Calculated properties

An O atom (bonded to 1 In, 1 Ga and 2 Zn; 3.91 Å from the defect) at an O vacancy holding two H (charge +2; as one H on metal and a hydroxyl; the missing O was bonded to 1 In and 3 Zn; nearest metals Zn at 2.0 Å, Zn at 2.0 Å, In at 2.1 Å, Zn at 2.4 Å and Zn at 3.6 Å) in amorphous indium gallium zinc oxide with an atomic ratio of In:Ga:Zn = 1:1:2 was studied in HSE06 on r²SCAN geometries (remark: such values missed their lab check; a learned potential made the glass), where its ¹⁷O quadrupole coupling constant (C_Q) equals 4.34 MHz.
Within hybrid DFT (HSE06), Pd in an interstitial position in wurtzite GaN (P6_3mc) (at the global minimum of its migration energy profile) (remark: a rival form or path lies close; not checked against measurements) is found to have a defect relaxation volume in charge state +2 at E_F = E_VBM of 18.4 Å³ and a trace of the relaxation volume tensor for q = +2, E_F at the CBM of 30.6 Å³.
Within DLPNO-CCSD(T)/CBS//B3LYP-D4 plus ωB97M-V/SMD solvation, the aqueous cleavage of the Si-O bond of Si(OH)3-OSi(OH)3 (a cluster model of SiO2) by F⁻ (1 further explicit water, etchant at 1 mol/L, associative path) (remark: this method missed its lab check; with so few waters the separated reactants lie too high, so the etchant seems too reactive) is found to have an activation free energy at 25 °C (largest rise from the reactants or any earlier minimum) of 43.9 kJ/mol and a log₁₀(k_TST/s⁻¹) per bond (25 °C, [etchant] = 1 M) of 5.1.
A Ga atom (bonded to 4 O; 3.52 Å from the defect) at an O vacancy (charge +2; the missing O was bonded to 1 Ga and 3 Zn; nearest metals Zn at 2.1 Å, Zn at 2.1 Å, Ga at 2.1 Å, Zn at 2.3 Å and Ga at 3.1 Å) in a-InGaZnO4 was studied in DFT (r2SCAN) (remark: such values missed their lab check; a learned potential made the glass), where its ⁷¹Ga quadrupole coupling constant (C_Q) equals 16.5 MHz and its asymmetry η_Q of the quadrupole coupling tensor equals 0.72.
gaseous Fe(C2Me2)(CO)3 (name: (2-butyne)tricarbonyliron) was studied in ωB97M-V//ωB97X-D3(BJ), where its change in anion energy upon geometry optimization from the neutral structure equals -0.29 eV.
Within TASK on r²SCAN geometries, selenium-doped InAs (F-43m) with a dopant concentration of 5.6×10²⁰ atoms/cm³ (3.12% of the arsenic replaced) (periodic dopant array, charge state q = 0, cell fixed to the undoped r2SCAN+rVV10 lattice, no SOC) (remark: not checked against measurements) is found to have a host-core-aligned shift of the valence band maximum (VBM) with doping of -0.069 eV, a remaining spectral weight at the top of the valence band of 98 %, a Se share of the VB edge of 1.4 %, a change in CBM energy due to doping, with the host atom cores as reference of -0.083 eV, a spectral weight P_Km(k) of the conduction band edge state of 99 % and a percentage contribution of selenium to the conduction band minimum (CBM) of 1.3 %.
Within r²SCAN+rVV10//rev-vdW-DF2, the elementary step AlH3Cl* → AlH3* + Cl* at the Al/Ni-terminated (110) surface of NiAl (remark: this method puts whole depositions too far uphill) is found to have a Δ_rE for separately adsorbed species of 0.63 eV.
Within rev-vdW-DF2, the reaction Co(tmeda)* → Co* + tmeda* on Co(0001) (tmeda: tetramethylethylenediamine) (remark: this method missed its lab check) is found to have an E_a from the adsorbed reactant of 1.46 eV.